First-principles data

Heusler Ru<sub>2</sub>MnGa [Fm-3m, #225] was studied in optB88-vdW, where its a equals 5.987 Å. In experiments on it, a = 5.992 Å (L21, 298 K).